According to HSE, CoFe2As2P4 (P-1, triclinic) (wavelength: 248) has a refractive index at 248 nm on HSE06's bands of 3.43 and a birefringence at 248 nm on HSE06's bands of 0.544. At the r²SCAN level, La6RhO12 (R-3) (remark: the magnetic order is undecided) shows a largest atomic moment of 1.31 μB, a magnetisation of 0.12 T and a lead of parallel spins over the best other order of 0.0 meV per magnetic atom. At the r²SCAN+U level, metaboric acid (HBO2) (R-3m, rhombohedral) shows a magnetic moment of 0.00 μB/atom. According to Boltzmann equation in r²SCAN+U, Rh3Fe2LiO8 (P4_332, cubic) (temperature: 300, grain: 50) has a mean width of the phonons, as a share of their frequency, at 300 K by the Boltzmann equation in r2SCAN+U of 1.15 % and a share of the lattice thermal conductivity that is tunnelling between modes at 300 K by the Boltzmann equation in r2SCAN+U of 1.77 %. At the r²SCAN level, PtCo3Fe8 (I4/mmm, tetragonal) shows a magnetic moment of 2.39 μB/atom. According to strained cells' levels (r²SCAN, without spin-orbit coupling), Cu2ZnSiTe3S (Cm) has a holes' deformation potential of 2.1 eV. At the r²SCAN level, the (11-20) surface of ReB2-type WB2 (P63/mmc) shows a work function of 4.34 eV. At the r²SCAN+rVV10 level, the (10-11) facet of Ta2Ti (P-3m1, trigonal) shows a work function of 3.61 eV. At the r²SCAN+U, for one domain at 0 K level, lithium iron(III) oxide (LiFeO2) (Pna2_1, orthorhombic) shows a size of the longitudinal piezoelectric coefficient d along c of 9.4 pC/N. At the r²SCAN+rVV10 level, Al4AsP3 (Amm2) shows a shear modulus of 49 GPa and a Young's modulus of 125 GPa. According to GGA-PBEsol, K3Cs2O (Immm, orthorhombic) has a volume of 58.4 Å³/atom. At the r²SCAN level, MgNi4P3 (P4/mmm) shows a magnetic moment of 0.00 μB/atom. According to r²SCAN, Hf2LuCaN4 (R-3m, rhombohedral) has a shear modulus of 158 GPa and a Young's modulus of 378 GPa. At the r²SCAN level, RuTiYO6 (Pmn2_1, orthorhombic) shows a bulk modulus of 194 GPa. At the HSE level, InBr3 (R-3m) shows a calculated band gap of 3.98 eV. According to r²SCAN, the (12-32) facet of yttrium oxide (Y2O3) (R-3, rhombohedral) has a surface energy of 1.44 J/m2. When Y2O3 (cubic, Ia-3) is measured, the mean surface energy is 1.66 J/m² (surface enthalpy). At the r²SCAN level, tungsten trioxide (WO3) (P2_1/c, monoclinic) shows a calculated band gap of 2.22 eV. Measurements on WO3 (phase not stated) find a band gap of 2.6 eV (direct). At the HSEsol level, Sn2CuKTe3 (P6_3mc, hexagonal) shows a magnetic moment of 0.00 μB/atom. At the r²SCAN level, YThB5 (C2/c) shows a volume of 13.1 Å³/atom. According to HSE, ZnGe5As2 (P-4m2, tetragonal) has a formation energy of -0.10 eV/atom. At the r²SCAN level, BaSrScGaO5 (C2) shows a formation energy of -3.05 eV/atom. At the r²SCAN level, neodymium diselenide (NdSe2) (P2_1/c, monoclinic) shows an electronic permittivity of 12.72. According to HSE, Cs2HfGe2O6 (R-3m) has a calculated band gap of 4.97 eV. At the r²SCAN level, LaNi2As2 (I4/mmm) shows a bulk modulus of 93 GPa.